With DFT (r2SCAN), we obtain for AlSb a net moment of 0.00 μB/atom.
Calculations on Hf$_5$TaOs$_4$ (space group P4/mmm) with DFT (r2SCAN) yield a net moment of 0.00 μB/atom.
With revTPSS, we obtain for Ca$_2$PdSi (space group P2$_1$/m) a net moment of 0.00 μB/atom.
With DFT (r2SCAN), we obtain for HfZr$_2$N$_4$ (space group I$\bar{4}$2d) a net moment of 0.00 μB/atom.
Calculations on NaAlSiO$_4$ (space group P2$_1$/m) with DFT (r2SCAN) yield a net moment of 0.00 μB/atom.
With DFT (r2SCAN), we obtain for AgZnGaTe$_3$ (space group C222$_1$) a net moment of 0.00 μB/atom.
With DFT (r2SCAN), we obtain for orthorhombic perovskite TmNiO$_3$ (remark: 4f moments left out) a net moment of 0.20 μB/atom.
With DFT (r2SCAN), we obtain for KTlSiSe$_3$ (space group C2/m) a net moment of 0.00 μB/atom.